Calculated properties

Formula; Symmetry; Case; Functional; Result
ε1-Cu3Ge; -; under biaxial strain of -1% in the (001) plane; LDA; density of states within about 0.2 eV of the Fermi level 0.271 states/eV per atom
CoPtNiSi3; Pmm2; -; r²SCAN+rVV10; density of states within about 0.2 eV of the Fermi level 0.515 states/eV per atom
In3Co4Mn; R-3m; under biaxial strain of +1.5% in the (0001) plane; r2SCAN; "density of states within about 0.2 eV of the Fermi level 0.906 states/eV per atom; spin polarisation near the Fermi level -52.75 %; largest spin moment on one atom 3.698 μB"
Co3Ni3Pd2; Pmmm; -; r2SCAN; "density of states within about 0.2 eV of the Fermi level 0.810 states/eV per atom; spin polarisation near the Fermi level -67.40 %; largest spin moment on one atom 2.056 μB"